{"compound": "clean Ru(0001) surface", "system": "surface Ru atom (bonded to 9 Ru, and to Si of the adsorbate; level with the adsorbate-free surface's top heavy atom) beside the adsorbed product of the step SiH3(NiPr2) → SiH3* + NiPr2*, at a coverage of 0.99/nm²", "method": "RPBE ΔSCF on r2SCAN+rVV10 geometries", "remark": "its lab check passed, but had no case like this; the product may have lower forms", "core-level Ru 3d5/2 binding energy (from the Fermi level, calibrated to one measured line) [eV]": 279.62, "core-level Ru 3d5/2 binding-energy shift (relative to the substrate's own line) [eV]": -0.38}
{"compound": "RuAl(110) (clean surface)", "system": "surface Ru atom (bonded to 6 Al and 4 Ru, and to C of the adsorbate; 0.1 Å above the adsorbate-free surface's top heavy atom) beside intact adsorbed Mo(CO)6, at a coverage of 1.00/nm²", "method": "r2SCAN ΔSCF on r2SCAN+rVV10 geometries", "remark": "its lab check passed, but had no case like this; its calibration, in a metal, may not carry over; at best metastable, as a reacted form is lower", "core-level Ru 3d5/2 binding energy (from the Fermi level, calibrated to one measured line) [eV]": 279.20}